{"compound": "Rb2BaMo2O8", "space_group": "R-3m, No. 166", "method": "r2SCAN+rVV10", "density ρ [g cm⁻³]": 4.54, "energy relative to competing phases [meV per atom]": -10, "cohesive energy per atom [eV per atom]": 5.51}
{"compound": "nickel aluminate", "space_group": "Imma, No. 74", "system": "start: r²SCAN", "method": "spin-polarised G0W0@r2SCAN", "E(lowest empty d) − E_CBM (G0W0, r2SCAN starting point) [eV]": 0.00}
{"compound": "WRe2Ge", "space_group": "Fm-3m, No. 225", "method": "DFT-r2SCAN", "cell volume per atom [Å³/atom]": 15}
{"compound": "BaZr4Ru2Bi2", "space_group": "P4/mmm, No. 123", "method": "DFT-r2SCAN", "cell volume per atom [Å³/atom]": 26}